| Compound | Space group | System | Theory | Lattice constant a [Å] | Lattice constant b [Å] | Lattice constant c [Å] | Density [g/cm³] | Mean distance to the nearest neighbour [Å] | Shortest distance from Cd to its first shell of neighbours [Å] |
|---|---|---|---|---|---|---|---|---|---|
| Pb$_4$CdTe$_5$ | C2/m | under 1.5 GPa | HSE06 | 14.89 | 4.497 | 11.00 | 8.159 | 3.127 | 3.045 |